Computed values

Q: What does GW (G₀W₀@HSE06) give for MgCd4O5 [P3m1] (start: HSE06)?
A: The theoretical band gap is 1.67 eV.

Task: estimate the DFT (r2SCAN) result for luzonite-type In₀.₇₅Ga₀.₂₅As [P-43m].
Answer: magnetic moment per atom 0.00 Bohr magnetons per atom

Q: What does DFT (r2SCAN) give for Ca4Mn2O7 [Cmce]?
A: The elongation of the equilibrium crystal shape is 1.11, the flatness of the equilibrium crystal shape is 1.131, the area fraction of the dominant facet family in the Wulff shape is 35 %, the weighted surface energy γ̄ (Wulff shape) is 0.94 J m⁻², the energy of formation for a particle 5 nanometres in size is -2.717 eV per atom and the equilibrium morphology sphericity is 0.85.

Q: What does DFT (r2SCAN) give for the (01-12) face of rhombohedral scandium rhodium oxide Sc₃RhO₆ [R-3] (on: cation) (remark: with the H2O split)?
A: The cation-site H₂O adsorption energy is -2.89 eV and the ΔΔE_ads(CO − H₂O) at a metal/metalloid ion site is 0.88 eV.

Q: What does GW (G₀W₀@r2SCAN) give for Ca2Ti3O8 [C2/m]?
A: The theoretical band gap is 4.89 eV.

Q: What does DFT (r2SCAN) give for InAsO3 [R3m]?
A: The bulk modulus B is 89 GPa.

Q: What does DFT (PBEsol) give for tetragonal ZrGeSb [P4/nmm]?
A: The G-modulus is 82 GPa and the Young's modulus (Y) is 197 GPa.

Task: estimate the DFT (r2SCAN) result for trigonal Zr₈O₂N [P-3m1].
Answer: cell volume per atom 18.6 Å^3/atom

Q: What does DFT (r2SCAN) give for rhombohedral titanium vanadium carbide Ti₃VC₄ [R-3m]?
A: The bulk modulus B is 278 GPa.

Task: estimate the DFT (r2SCAN) result for the (112) face of tetragonal Mg-Hf-Ni compound MgHf₂Ni₉ [P4/mmm].
Answer: surface energy per unit area 2.33 J m⁻²

Task: estimate the DFT (r2SCAN) result for orthorhombic Na₇Sr₈Mn₈TlH₄₈ [Imm2].
Answer: largest atomic magnetic moment 1.56 μB, spontaneous magnetization 0.17 T and FM stabilisation energy against the most favourable competing order -4 meV per magnetic atom

Q: What does DFT (r2SCAN) give for the (010) face of orthorhombic Ca-Ni-Al compound CaNiAl₄ [Cmcm] (remark: on (010), next to Al and Ca)?
A: The dissociative chemisorption energy of NH₃ with fragments on neighbouring sites at the r²SCAN level is -1.30 eV.

Task: estimate the DFT (r2SCAN) result for monoclinic La₃SbO₃ [C2/m].
Answer: E_f -3.09 eV per atom

Task: estimate the DFT (r2SCAN) result for the point defect Naᵢ in monoclinic magnesium ruthenium oxide MgRuO₄ [P2/c].
Answer: Na-induced change in net cell magnetic moment (one atom added) 1 μB

Q: What does r2SCAN+rVV10 give for NaCl-type SrO?
A: The D_calc is 5.07 g/cm³, the energy relative to competing phases is -847 meV/atom and the atomization energy per atom is 5.44 eV per atom.
As measured, SrO (Fm-3m) has a density of 5.009 g/cm³ (298 K) and a cohesive energy of 240 kcal/mol.

Task: estimate the hybrid DFT (HSE06) result for monoclinic hafnium telluride HfTe₄ [P2₁/m].
Answer: theoretical band gap 0.61 eV

Task: estimate the DFT (r2SCAN) result for the point defect Liᵢ in orthorhombic Ca-Ga-Sn compound Ca₃Ga₂Sn₂ [Immm].
Answer: interstitial lithium binding energy -0.61 eV, insertion voltage V_ins (one Li atom added) -0.61 V, relaxation volume of one Li interstitial 10.7 Å3 and Li-induced change in net cell magnetic moment (one atom added) 0.00 μB

Task: estimate the DFT (r2SCAN) result for orthorhombic Ba-Pt-Al compound BaPt₂Al [Pnma].
Answer: magnetic moment per atom 0.00 Bohr magnetons per atom

Q: What does r2SCAN+rVV10 give for orthorhombic In₂AsTe₃ [Immm]?
A: The D_calc is 6.72 g/cm³, the energy relative to competing phases is 149 meV/atom, the atomization energy per atom is 2.84 eV per atom and the DOS at the Fermi level is 0.48 per eV per atom.

Q: What does DFT (r2SCAN) give for orthorhombic niobium nickel phosphide NbNiP [Pnma]?
A: The cell volume per atom is 12.9 Å^3/atom.

Q: What does DFT (r2SCAN) give for orthorhombic lanthanum nickel boride LaNi₃B [Imma]?
A: The G-modulus is 50 GPa and the Young's modulus (Y) is 134 GPa.

Task: estimate the r2SCAN+rVV10 result for tetragonal silver zinc indium sulfide AgZn₂InS₄ [I-4].
Answer: E_f -0.76 eV per atom

Q: What does DFT (r2SCAN) give for orthorhombic scandium platinum germanide Sc₂PtGe [Amm2]?
A: The D_calc is 7.85 g/cm³, the energy relative to competing phases is 16 meV/atom, the atomization energy per atom is 5.53 eV per atom and the DOS at the Fermi level is 0.39 per eV per atom.

Task: estimate the learned potential, on a structure that it relaxed and DFT didn't result for the (0001) face of hexagonal Ti-Cu-Sn compound Ti₅CuSn₃ [P6₃/mcm] (slab: large).
Answer: H adsorption energy from a machine-learned potential (geometry optimized with that potential, not DFT) -0.785 eV